crystal & case & theory & result \\
\hline
Sr-doped polar orthorhombic HfO$_2$ (Pca2₁) with Sr on 3.12% of cation sites and charge-compensating vacancies on 1.56% of O sites & film constrained in plane to the (111) net of the polar phase, biaxially strained by +1%, own lowest-energy orientation, alloy modeled by one Hf$_{31}$SrO$_{63}$ SQS & r2SCAN+rVV10 & effective coordination number of Sr 6.3; mean bond length of Sr 2.442 Å; effective coordination number of Hf 6.6; mean bond length of Hf 2.133 Å; effective coordination number of O 3.3; mean bond length of O 2.135 Å \\
Sr-doped polar orthorhombic ZrO$_2$ (Pca2₁) with Sr on 3.12% of cation sites and charge-compensating vacancies on 1.56% of O sites & film constrained in plane to the (111) net of the polar phase, biaxially strained by -1%, own lowest-energy orientation, alloy modeled by one Zr$_{31}$SrO$_{63}$ SQS & r2SCAN+rVV10 & effective coordination number of Sr 6.3; mean bond length of Sr 2.436 Å; effective coordination number of Zr 6.7; mean bond length of Zr 2.137 Å; effective coordination number of O 3.4; mean bond length of O 2.138 Å \\